First-principles data

formula  space group  system  theory  remark  principal component of A(¹⁴N) with the smallest absolute value [MHz]  ¹⁴N HFC principal value A$_{ii}$ (second largest in magnitude) [MHz]  largest-magnitude principal value of the ¹⁴N hyperfine tensor [MHz]  core spin-polarisation contribution to the ¹⁴N Fermi contact term [MHz]
β-silicon nitride  -  interstitial Ta, charge +2, spin 3/2, about S6 symmetry, nucleus: N with 3 Si at 1.77 to 1.79 Å and 1 Ta at 2.37 Å, 2.37 Å from the atom with the most spin, mean of 6 alike  hybrid DFT (HSE06)  -  -0.22  -0.60  -1.15  0.22
sinoite (disilicon dinitride oxide)  -  P-for-Si substitution, charge -2, spin 1/2, about C1 symmetry, nucleus: N with 2 Si at 1.72 Å and 1 P at 1.76 Å, 1.76 Å from the atom with the most spin  hybrid DFT (HSE06)  this charge is never the stable one  -0.98  -1.80  6.62  -2.39
wurtzite aluminum nitride  P6$_3$mc  antisite N on the Al sublattice, charge -3, spin 1/2, about C1 symmetry, nucleus: N with 1 N at 1.34 Å and 2 Al at 1.79 to 1.97 Å, part of the defect and with the most spin  hybrid DFT (HSE06)  -  -0.38  -1.44  69.8  -22.9
wurtzite gallium nitride  -  B-for-Ga substitution complexed with the N self-interstitial, charge +1, spin 1, about Cs symmetry, nucleus: N with 4 Ga at 1.89 to 1.94 Å, 2.77 Å from the atom with the most spin  hybrid DFT (HSE06)  -  3.19  3.30  6.71  -1.07
zinc-blende boron nitride  -  B vacancy, charge -1, spin 1, about Cs symmetry, nucleus: N with 3 B at 1.49 to 1.51 Å, 2.76 Å from the atom with the most spin  hybrid DFT (HSE06)  -  10.0  10.4  39.3  -9.56
sapphire (alumina)  -  interstitial N, charge 0, spin 1/2, about C1 symmetry, nucleus: N with 1 O at 1.31 Å and 3 Al at 1.87 to 2.04 Å, part of the defect and with the most spin  hybrid DFT (HSE06)  -  -12.7  -13.7  68.5  -26.0